Calculated properties

An As-for-Si substitution (As_Si) in tetragonal Pt2Si (sublattice concentration 1/8) was studied in GGA-PBEsol, where its lattice constant a equals 3.916 Å, its lattice constant c equals 6.070 Å, its mean distance from the doped site to its 8 nearest neighbours equals 2.529 Å and its change in volume per atom equals 1.451 %.
Within DFT-LDA, trigonal AlIn7Te2Se3S3 (P3m1) is found to have a volume of 27.7 Å³ per atom.
A neutral Bi vacancy (V_Bi) in half-Heusler MgCuBi (F-43m) (24-atom cell, chemical potentials of the pure elements) was studied in GGA-PBE (remark: doubtful: it includes the strain energy of another functional's geometry), where its formation energy equals 2.02 eV.
a tetragonal WGeSi(110) slab (I4mm) (film thickness 9.2 Å) was studied in GGA-PBE, where its work function equals 4.35 eV.
Within DFT-LDA, orthorhombic MnFe3 (Cmmm) is found to have a density of states within about 0.4 eV of the Fermi level of 1.179 states/eV per atom, a spin polarisation near the Fermi level of 37.58 % and a largest spin moment on one atom of 2.250 μB.
CuAu-ordered GaSb0.5As0.5 (P-4m2) was studied in PET-OMat-S (machine-learned potential), where its highest zone-centre vibration of the computed cell equals 230.6 cm⁻¹.
Within HSEsol, a sheet of Janus SnSSe (P3m1) (1 layer) is found to have a computed smallest direct gap of 2.088 eV.
Within r²SCAN, a Si-for-In substitution (Si_In) in rhombohedral AuInTe2 (R3m) (25% Si-doped) is found to have a density of states within about 0.4 eV of the Fermi level of 0.260 states/eV per atom.
a trigonal Sc2VN3(10-10) slab (P-3m1) (film thickness 10.7 Å) was studied in GGA-PBE, where its mean distance to the nearest neighbour equals 2.065 Å, its distance between the film's outermost nuclei equals 9.531 Å and its shortest distance between two atoms equals 1.856 Å.
a tetragonal Na3Cl2Br(110) slab (I4/mmm) (film thickness 11.4 Å) was studied in r²SCAN+D3(BJ) (remark: doubtful: it includes the strain energy of another functional's geometry), where its surface energy equals 0.27 J/m².
Within r²SCAN, a neutral C vacancy (V_C) (next to 2 Nb and 4 Ta) in tetragonal TaNb2C3 (I4/mmm) (30-atom cell, chemical potentials of the pure elements) is found to have a formation energy of 0.72 eV.
Within DFT-LDA, the (10-10) surface of Pd2Si (P-62m) (22.2 Å film) is found to have a mean distance to the nearest neighbour of 2.412 Å, a distance between the film's outermost nuclei of 20.65 Å and a shortest distance between two atoms of 2.328 Å.
a tetragonal CoAgCu(110) slab (I4mm) (film thickness 7.4 Å) was studied in PW91, where its net magnetic moment equals 0.56 μB per atom.
a tetragonal ordered AlAs0.5Sb0.5(100) slab (P-4m2) (film thickness 10.6 Å) was studied in revTPSS, where its ionization potential equals 4.95 eV.
Within optB86b-vdW, MoSTe (P-3m1) (remark: doubtful: it includes the strain energy of another functional's geometry) is found to have a formation energy of -0.58 eV per atom.
A Zr-for-Na substitution (Zr_Na) in hexagonal NaCuAs (P6_3/mmc) (sublattice concentration 1/8) was studied in r²SCAN (remark: doubtful), where its density of states within about 0.4 eV of the Fermi level equals 0.400 states/eV per atom.